Simulation summary

Cleavage through a sheet of Sb on Co sites in the (0001) plane of Co in P63/mmc (4.78 Sb per nm² or 1 per 4 primitive cells of the plane, neutral cell, cut between atomic planes 1.98 Å apart) was studied in r²SCAN+rVV10 on rescaled PBEsol geometries (remark: not checked against measurements), where its change in rigid work of separation per Sb atom relative to the pure crystal equals -1.72 eV, its critical cleavage stress σc for rigid separation, estimated at the PBEsol peak-stress opening equals 27.2 GPa and its relative change in peak traction with respect to the pure crystal, estimated at the PBEsol peak opening equals -26.1 %.